[HSE] InGeTe₃ (R3̄): computed bandgap energy = 1.2 eV
[r2SCAN+rVV10] LaSeS (112̄) (P2₁/c): surface formation energy = 0.8 J/m²
[r2SCAN+rVV10] ZnHg₂MgSe₄ (I4̄): shear modulus = 17 GPa, Young's modulus = 46 GPa
[r2SCAN+D4] Sb₄Te₃Se₃ (R3m): atomic volume = 30 A^3/atom
[r2SCAN+U+rVV10] quadruple perovskite Fe₄Cu₃NdO₁₂: bulk elastic modulus = 213 GPa
[Boltzmann equation in the hybrid HSE06] GeMoO4 (Cmmm), temperature: 300: HSE06-BTE average phonon linewidth normalized by frequency at room temperature = 1.30 %, relative weight of the Wigner coherence term in κ_lat at room temperature (BTE with the HSE06 hybrid functional) = 2.45 %
[r²SCAN] Fe₂Sr₂LiN₃ (C2/c): total magnetic moment per atom = 0.0 μB per atom
[r²SCAN] AlGaCu₂Se₂S₂ (110) (C2): surface formation energy = 0.5 J/m²
[r2SCAN with independent particles and HSE06's gap, at long wavelengths] ZnGeAsP (I212121), gap: HSE06, wavelength: 589, thickness: 500: zero-frequency IPA refractive index n(0) = 3.263, Δn(ω→0) in the IPA = 0.032
[r²SCAN] ZnMg₃Te₄ (I4̄2m), temperature: 300: lattice thermal conductivity κL in the c direction at room temperature from the phonon BTE with the r2SCAN functional = 11.99 W/(m K)
[r2SCAN+U] VMg₄O₅ (C2/m), temperature: 300: four-phonon contribution to the total scattering rate of heat-carrying phonons at room temperature (BTE, r2SCAN+U) = 6.4 %, Λ50 (r2SCAN+U phonon BTE, 300 K) = 47.4 nm
[r2SCAN+rVV10] Ca₁₀As₄O₃ (I4/mmm): total magnetic moment per atom = 0.0 μB per atom
[G₀W₀@r2SCAN] Ga₄NiY (Cmcm): hot-electron lifetime at 2 eV (G0W0) = 17.2 fs, λ_IMFP of electrons at an energy of 2 eV (G0W0) = 8.3 nm, λ_IMFP of electrons at an energy of 5 eV (G0W0) = 1.42 nm, G0W0 hole lifetime at 2 eV = 10.7 fs, inelastic mean free path (IMFP) of 2 eV holes from G₀W₀ = 2.3 nm
[the bands' velocities (r2SCAN, with PBEsol's spin-orbit correction)] Nb₂Hf₂C₃ (R3̄m), spin-orbit: if heavy: unscreened plasma frequency (r2SCAN, spin-orbit corrected where applicable) = 3.79 eV
[Boltzmann equation in r2SCAN] Ra3ZnO4 (R-3c): r2SCAN BTE coherent share of κ_lat at room temperature = 22.92 %, r2SCAN Boltzmann-transport lattice thermal conductivity anisotropy (highest/lowest direction) at room temperature = 1.02, lattice thermal conductivity along the least conductive direction at room temperature (r2SCAN) = 1.53 W/(m K), average phonon linewidth-to-frequency ratio at room temperature from the Boltzmann transport equation with r2SCAN = 5.63 %, average κL at room temperature (BTE, r2SCAN) = 1.54 W/(m K)
[r²SCAN] GaCu₂Y₃ (Cmcm) (remark: the magnetic order is undecided): total magnetic moment per atom = 0.1 μB per atom